Computed values

Q: What does r2SCAN give for an O atom (of a hydroxyl; neighbours Zn at 2.12 Å (which has 4 O), Zn at 2.13 Å (4 O), In at 2.21 Å (6 O); H at 0.996 Å; 1.0 Å from the defect) at interstitial H (charge +1; as a hydroxyl; nearest metals Zn at 2.5 Å, In at 2.6 Å, Zn at 2.6 Å, In at 2.8 Å and In at 3.0 Å) in amorphous InGaZnO4 of low density (4.75 g/cm³) (remark: such values missed their lab check; a learned potential made the glass)?
A: The NQCC C_Q for ¹⁷O is -4.41 MHz and the electric field gradient asymmetry parameter is 0.65.